Calculated properties

HSE predicts that Hf₃NbC₂N₂ (space group Pmm2) (remark: doubtful: it includes the strain energy of another functional's geometry) has a heat of formation of -1.37 eV/atom. LAK gives Ni2Zn2Ge (space group P-3m1) (remark: doubtful: it includes the strain energy of another functional's geometry) a heat of formation of -0.15 eV/atom. r²SCAN gives Ca2Sn4Se5S (space group Cmmm) a heat of formation of -1.05 eV/atom. r²SCAN gives ordered In₀.₂₅Al₀.₇₅As (space group I4̄2m) a heat of formation of -0.57 eV/atom. r²SCAN gives In4N3P (space group P3m1) a heat of formation of -0.03 eV/atom. OFR2 predicts that Ti₂RuPtGa₂ (space group P6̄m2) (remark: doubtful: it includes the strain energy of another functional's geometry) has a heat of formation of -0.68 eV/atom. HSE gives Ta₃MoZn₂C₂ (space group P3m1) a heat of formation of -0.39 eV/atom. r2SCAN+D3(BJ) predicts that Al2SSe2 (space group C2/m) has a heat of formation of -1.05 eV/atom. SevenNet-0 (machine-learned potential) gives Ga3AlAsSb3 (space group Pmm2) a heat of formation of -0.21 eV/atom. vdW-DF predicts that In₄Al₃As₂Bi₅ (space group R3m) (remark: doubtful: it includes the strain energy of another functional's geometry) has a heat of formation of -0.05 eV/atom. MACE-MPA-0 (machine-learned potential) predicts that L11 PdAg has a heat of formation of -0.05 eV/atom. GGA-PBEsol gives MgAu₅ (space group P6̄2m) a heat of formation of -0.26 eV/atom. HSE predicts that LaSc₂AlN₄ (space group Pmmm) has a heat of formation of -1.43 eV/atom. GGA-PBEsol gives Rb₂K₂Sr₃CaP₄ (space group Fmm2) a heat of formation of -0.73 eV/atom. LDA gives TaIr₂Ga (space group I4/mmm) a heat of formation of -0.57 eV/atom. r²SCAN gives RbTlIn₂Cl₄ (space group P2/m) a heat of formation of -1.30 eV/atom.